Simulation summary

Q: What does PBE+U give for Ba2MnInF9 (P21)?
A: The maximum spin magnetic moment on a single atom is 4.660 μ_B.